Computed values

CaLa2Y3Te6 (No. 12)
functional: r2SCAN+rVV10
Ca 3d contribution to N(EF) in states per eV per Ca atom: 0.30
La 5d contribution to N(EF) in states per eV per La atom: 0.93
La 4f contribution to N(EF) in states per eV per La atom: 0.26
Y 4d contribution to N(EF) in states per eV per Y atom: 1.03
Te 5s contribution to N(EF) in states per eV per Te atom: 0.006
Te 5p contribution to N(EF) in states per eV per Te atom: 0.071

Ni2PtSn4 (No. 166)
functional: r²SCAN
cell volume per atom: 19.1 Å^3/atom

Ba2Ce3S8 (No. 12)
functional: r2SCAN+rVV10 shifted to the HSE06 gap
refractive index extrapolated to infinite wavelength: 2.39
high-frequency dielectric constant: 5.71
real refractive index (589 nm): 2.74
optical birefringence (λ → ∞): 0.176
Δn at 589 nm: 0.335
direct-transition absorption onset at α = 1 × 10⁴ cm⁻¹: 2.40 eV

Na6O(SO4)2 (No. 225)
functional: r²SCAN
conduction-band density-of-states effective mass: 0.51 m_0
effective density of states in the conduction band at 300 K: 9e+18 per cm³
energy of the next conduction band above the lowest one: 1.59 eV
ΔE(VB1–VB2): 0.00 eV

CuZnPu2O8 (No. 65)
functional: r2SCAN shifted to the HSE06 gap
refractive index extrapolated to infinite wavelength: 2.61
high-frequency dielectric constant: 6.79
real refractive index (589 nm): 3.03
optical birefringence (λ → ∞): 0.681
Δn at 589 nm: 1.258
direct-transition absorption onset at α = 1 × 10⁴ cm⁻¹: 2.32 eV

Ti2CoNi (No. 123)
functional: r²SCAN
E_form: -0.36 eV atom⁻¹

LaBiS3 (P21/m)
functional: r2SCAN+rVV10
effective mass of electrons along the crystallographic b axis: 0.39 m_0
effective electron mass along a*: 0.70 m_0
me* along c: 1.6 m_0

Lu2Sc3S6 (No. 12)
functional: r²SCAN
CIE 1976 lightness: 40
a*: 25
color parameter b*: 1
CIELAB chroma C*: 26